Cs3WO3F3 [R3]
functional: GGA-PBEsol
volume: 21 Å³/atom

tetragonal Na₂BeGeSe₄ [I4̄, #82]
functional: HSE
calculated band gap: 3.0 eV

trigonal AgLi₂LaP₂ (silver lithium lanthanum phosphide) [P3̄m1, #164], +3% uniaxial strain along [0001], other dimensions held
functional: evGW0@r2SCAN
calculated smallest direct gap: 0.752 eV

tetragonal Ti₂RuZn intermetallic [P4/mmm, #123]
functional: MS1
density of states within about 0.2 eV of the Fermi level: 0.382 states/eV per atom
mean Fermi velocity: 3.174 10⁵ m/s

monoclinic Pb₅Si₃ (lead silicide) [Pm, #6]
functional: MACE-MPA-0 (machine-learned potential)
volume: 33 Å³/atom

monoclinic BiSeI [C2/m, #12]
functional: PET-OMAD-S+D3(BJ) (machine-learned potential)
lowest optical phonon at the zone centre (negative if imaginary): 37.76 cm⁻¹

trigonal CaPd₂AgZn₂ intermetallic [P3̄m1, #164]
functional: SevenNet-l3i5 (machine-learned potential)
bulk modulus: 70 GPa

O1-NiO₂ [P3̄m1, #164], +1.6% uniaxial strain along [1-100]
functional: rVV10
remark: doubtful: it relaxed to a cell whose proportions differ from the given one's by over 8%
energy relative to the unstrained cell: 2.207 meV/atom
uniaxial stress, positive in tension: 4.640 GPa

orthorhombic ZnY₂O₄ (zinc yttrium oxide) [Cmcm, #63]
functional: GGA-PBEsol
lowest optical phonon at the zone centre (negative if imaginary): -97.75 cm⁻¹
mean electronic relative permittivity: 4.807
long-wavelength refractive index (mean over directions): 2.192

tetragonal Rb₂CdZrO₄ (rubidium cadmium zirconium oxide) [I4̄, #82]
functional: HSE06+BSE
binding energy of the lowest direct exciton: 0.644 eV
refractive index at 589 nm with excitons: 1.936

wurtzite CdS, -2% uniaxial strain along [0001]
functional: GGA-PBEsol
lowest optical phonon at the zone centre (negative if imaginary): 40.83 cm⁻¹
mean lattice thermal conductivity at 300 K: 13.61 W/(m K)
lattice thermal conductivity across the c axis at 300 K: 13.79 W/(m K)
lattice thermal conductivity along the c axis at 300 K: 13.26 W/(m K)
mean lattice thermal conductivity at 300 K with a single isotope of each element: 14.30 W/(m K)
observed: unstrained CdS (P63mc): thermal conductivity = 20 W/(m K) (300 K, approximate), thermal conductivity = 20 W/(m K) (along c, 300 K); unstrained CdS (greenockite, P63mc): thermal conductivity = 14 W/(m K) (in the basal plane)

orthorhombic MoNAs [Cmc2₁, #36]
functional: HSE
density of states within about 0.2 eV of the Fermi level: 0.064 states/eV per atom

Ge2Si5C [Pmm2]
functional: HSE
remark: doubtful
calculated band gap: 0.3 eV

monoclinic CdGa₂Se₂Te₂ [C2, #5], on the lattice of MgGa2Se2Te2
functional: GGA-PBEsol
remark: without LO-TO splitting
highest zone-center phonon frequency: 235 cm-1

orthorhombic Fr₄Br₃I [Cmmm, #65]
functional: GGA-PBEsol
lowest optical phonon at the zone centre (negative if imaginary): 17.79 cm⁻¹
mean electronic relative permittivity: 2.819
long-wavelength refractive index (mean over directions): 1.679

monoclinic La₂Al₂SeS₃ [Pm, #6]
functional: vdW-DF-C09
remark: doubtful: it includes the strain energy of another functional's geometry
formation energy: -1.6 eV/atom

tetragonal CaYRh₂ intermetallic [P4/mmm, #123]
functional: OFR2
remark: doubtful
density of states within about 0.2 eV of the Fermi level: 0.422 states/eV per atom
mean Fermi velocity: 6.114 10⁵ m/s

Si-III, at 8 GPa
functional: r²SCAN
lattice constant a: 6.477 Å
density: 2.746 g/cm³
mean distance to the nearest neighbour: 2.307 Å
shortest distance from Si to its first shell of neighbours: 2.307 Å
longest distance from Si to its first shell of neighbours: 2.326 Å
change in volume: -7.365 %
observed: Si (Si-III (gamma), cubic, Ia-3): density = 2.559 g/cm³ (metastable, after pressure release); Si (bc8, Ia-3) at ambient pressure: a = 6.636 Å

cubic YTiPdCu intermetallic [F4̄3m, #216]
functional: HSE
remark: doubtful: the cell is unstable against strain in DFT
longitudinal speed of sound in a polycrystal: 4.303 km/s
transverse speed of sound in a polycrystal: 2.066 km/s
elastic Debye temperature: 259.6 K

MoIrGe [F-43m], on the lattice of TiIrGe
functional: HISS+SOC
density of states within about 0.2 eV of the Fermi level: 0.645 states/eV per atom
mean Fermi velocity: 3.921 10⁵ m/s

trigonal Ba₃PbTa₂O₉ (barium lead tantalum oxide) [P3̄m1, #164]
functional: MACE-MPA-0 (machine-learned potential)
remark: without LO-TO splitting
highest zone-center phonon frequency: 764 cm-1

Li7O2Cl3 [I4/mmm], on the lattice of Li7O2Br3
functional: GGA-PBEsol
static dielectric constant: 32

rhombohedral Zr₂AgAl₃ intermetallic [R3̄m, #166]
functional: AM05
density of states within about 0.2 eV of the Fermi level: 0.838 states/eV per atom

monoclinic CsRbLi₂BrCl₃ [Cm, #8]
functional: PET-MAD-S 1.6 (machine-learned potential)
remark: without LO-TO splitting
highest zone-center phonon frequency: 366 cm-1